Simulation summary

r²SCAN gives Si(110) with a Ni2Si overlayer, with segregated Er a specific interfacial energy of 0.64 J/m².
HSE predicts that N in place of Si at the interface of SiO2 on Si(110), abrupt model (1.59×10¹⁴ per cm²) (remark: another sort of site lies lower; an idealized interface; this method failed its lab check) has a solute segregation energy ΔE_seg referenced to a bulk-like site in Si of -2.28 eV and a dopant-induced potential step at the SiO2/Si interface (positive when SiO2 bands rise relative to Si) of -0.16 eV.
r²SCAN+rVV10 gives LaPt2(111) (Fd-3m)/ZnO2H2(010) (P212121) a smallest cross-interface atomic separation of 2.43 angstrom and an interface dipole of -0.83 eV.
HSE gives P-4m2 AlInAs2(112) [zincblende (110)] on I-42d CdSnAs2(110), fit 3 (remark: not checked against measurements) a valence band offset ΔEv (positive if lower in the substrate) of -0.30 eV and a conduction band offset ΔEc (positive if lower in the substrate) of 0.92 eV.
r²SCAN predicts that Si(111) with a Sc3Si5 overlayer, with segregated Se has a specific interfacial energy of 0.48 J/m².
r²SCAN+rVV10 with HSE06 band edges gives Pm-3n Mo3Si(100) on Pn-3m SiC2N4(100) (remark: this method failed a lab check: a barrier's change between two metals on one substrate) an n-SBH of 2.12 eV and a p-SBH of 3.44 eV.
r²SCAN predicts that largely disordered AlY in contact with amorphous HfO2, interfacial oxygen 4.5 nm⁻² (remark: a learned potential made the glass; this method failed its lab check) has an effective work function of the metal on the dielectric of 3.357 eV.
HSE predicts that WSi2(110)/Si(111) contact with In dopant atoms on interfacial Si sites (2D concentration of 1.95×10¹⁴ atoms per cm²) (remark: the contact is strongly strained; an idealized interface; the same calculation in r2SCAN failed its lab check) has a solute segregation energy ΔE_seg referenced to a bulk-like site in Si of -1.10 eV, a ΔE_seg (WSi2 bulk → interface) of -2.43 eV and a partitioning energy (bulk WSi2 minus bulk Si) of 1.32 eV.